Task: estimate the DFT-r2SCAN result for vacancy-assisted Ta migration in divanadium nitride (V2N) (space group P-31m) (substituting for V, as a complex with a vacant V site).
Answer: Bader charge on Ta at the saddle point 0.90 e, Ta magnetic moment at the saddle point 0.02 μ_B, transition-state relaxation volume 4.7 Å³ and closest Ta-N contact in the saddle-point configuration 2.05 Å